DFT-PBEsol run on Sr2NiPd (space group P6_3/mmc) finished: calculated band-gap energy = 0.0 eV
DFT-r2SCAN run on Ba2SrMoO6 (space group Fm-3m) finished: calculated minimum direct band gap = 2.554 eV
DFT-PBEsol run on NpGa6 (space group P4/mmm) finished: calculated band-gap energy = 0.0 eV
MS-B86bl run on zinc-blende TiC (space group F-43m) finished: total energy with respect to the NaCl-type structure = 724.4 meV atom⁻¹
SevenNet-0 (machine-learned potential) run on FeCo2PtN (space group P4/mmm) finished: atomic volume = 11 Å^3/atom
DFT-r2SCAN run on HfZr2Pt4Ge4 (space group Immm), under 8 GPa pressure finished: cell parameter a = 4.032 Å, b-axis lattice constant = 6.803 Å, cell parameter along the c axis = 13.21 Å, density ρ = 13.12 g/cm^3, nearest-neighbor distance averaged over all atoms = 2.544 Å, shortest Zr–neighbor distance in the first coordination shell = 2.891 Å
DFT-HSE06 run on D03 Fe3Si, -4.5% uniaxial deformation along [111], cell otherwise fixed finished: calculated band-gap energy = 0.0 eV; vs lab value: unstrained Fe3Si (Fm-3m): band gap 0 eV (metallic, no gap)
DFT-HSE06 run on AlB6As7 (space group R3) finished: calculated band-gap energy = 1.8 eV
DFT-r2SCAN run on TaRu2CrN4 (space group R3m) finished: atomic volume = 10 Å^3/atom
DFT-HSE06 run on Sr3Nb2TiO9 (space group P-3m1) finished: atomic volume = 13 Å^3/atom
DFT (LDA) run on CoCu (space group P-3m1) finished: electronic DOS in a window of about ±0.4 eV centered on the Fermi energy = 1.055 states/eV per atom, spin polarisation in the vicinity of the Fermi level = -64.91 %, largest local spin magnetic moment μ_spin = 1.588 μB
MS1 run on CrPt5 (space group P4/mmm) (remark: doubtful) finished: atomic volume = 14 Å^3/atom
DD-r2SCANH run on CI2Se4 (space group Pna2_1) finished: calculated band-gap energy = 2.4 eV
DFT-r2SCAN run on Ba2SnSTe2Se (space group Immm) finished: density ρ = 5.311 g/cm^3, nearest-neighbor distance averaged over all atoms = 2.911 Å, cell parameter a = 5.142 Å, b-axis lattice constant = 5.314 Å, cell parameter along the c axis = 17.38 Å, average Sn-site bond length (6 nearest neighbors) = 2.707 Å
DFT-r2SCAN run on TiMoCr2N4 (space group Pmm2), under 4.5 GPa pressure finished: spectral reflectance at 589 nm = 56.86 %, refractive index at 589 nm = 2.681, absorption index k at 589 nm = 3.362, refractive index at 193 nm = 2.196, absorption index k at 193 nm = 1.783
rev-vdW-DF2 run on orthorhombic GeS (space group Pnma), +5.4% shear strain between [010] and [001] (remark: doubtful) finished: absorption index k at 589 nm = 1.053